Computed values

optB86b-vdW gives the Zr$_{Y}$ defect in AlB2-type yttrium diboride (1 in 8) a mean density of states in a window of roughly ±0.4 eV centred on E$_F$ of 0.312 states/eV per atom.
revTPSS gives the neutral Si$_{Pt}$ defect in tetragonal diplatinum silicide (24-atom cell) a mean density of states in a window of roughly ±0.4 eV centred on E$_F$ of 0.361 states/eV per atom.
r2SCAN meta-GGA gives CHf$_2$N$_2$Ti (P3m1) a mean density of states in a window of roughly ±0.4 eV centred on E$_F$ of 0.290 states/eV per atom.
DFT (PBE) gives the neutral v$_{Ga}$ defect in BaCuGaP$_2$ (I$\bar{4}$m2) (25-atom cell) (remark: doubtful) a mean density of states in a window of roughly ±0.4 eV centred on E$_F$ of 0.354 states/eV per atom.
DFT (PBE) gives the neutral Ta$_{i}$ defect in Hf$_2$O$_8$TaZr (Amm2) (24-atom cell) (remark: doubtful) a mean density of states in a window of roughly ±0.4 eV centred on E$_F$ of 0.273 states/eV per atom.
LAK gives BC8 germanium a mean density of states in a window of roughly ±0.4 eV centred on E$_F$ of 0.144 states/eV per atom.
DFT-LDA predicts that the Sb$_{Se}$ defect (site 3 of 4) in Se$_8$Sn$_3$Ti (C2/m) (6.25% Sb) has a mean density of states in a window of roughly ±0.4 eV centred on E$_F$ of 0.288 states/eV per atom.
vdW-DF-cx predicts that pyrite-type SiP2 (Pa-3) has a mean density of states in a window of roughly ±0.4 eV centred on E$_F$ of 0.130 states/eV per atom.
DFT (PBE) predicts that the Cl$_{Se}$ defect in silver tin diselenide (AgSnSe$_2$) (R$\bar{3}$m) (1 in 14) has a mean density of states in a window of roughly ±0.4 eV centred on E$_F$ of 0.291 states/eV per atom.
r2SCAN meta-GGA predicts that LiRhAl2 (Fm-3m) has a mean density of states in a window of roughly ±0.4 eV centred on E$_F$ of 0.357 states/eV per atom.
DFT (PBEsol) gives Hf3Ti (Imm2) a mean density of states in a window of roughly ±0.4 eV centred on E$_F$ of 1.064 states/eV per atom.
DFT (PBEsol) gives Mn$_2$OS (R$\bar{3}$m) (remark: not the ground state) a mean density of states in a window of roughly ±0.4 eV centred on E$_F$ of 0.567 states/eV per atom, a near-E$_F$ spin polarization of -3.72 % and a maximum site-projected spin moment of 3.765 μB.
r2SCAN meta-GGA gives the Co$_{Os}$ defect in OsZr (Pm$\bar{3}$m) (6.25% Co) a mean density of states in a window of roughly ±0.4 eV centred on E$_F$ of 0.207 states/eV per atom, a near-E$_F$ spin polarization of 16.30 %, a net μ$_{spin}$ per cell of 1.794 μB and a maximum site-projected spin moment of 1.732 μB.
DFT (PBE) predicts that Re2RuPtSi2 (Pmn21) has a mean density of states in a window of roughly ±0.4 eV centred on E$_F$ of 0.538 states/eV per atom.
DFT (PBE) gives the C$_\text{N}$ defect (5-fold site) in TiAgSc$_{2}$N$_{4}$ (P$\bar{6}$m2) (with 25% carbon) a mean density of states in a window of roughly ±0.4 eV centred on E$_F$ of 0.364 states/eV per atom.
rVV10 predicts that the neutral v$_{Mo}$ defect (next to 2 Mo, 1 Se and 5 Te) in a sheet of Mo$_3$Se$_2$Te$_6$W (24-atom cell) has a mean density of states in a window of roughly ±0.4 eV centred on E$_F$ of 0.409 states/eV per atom.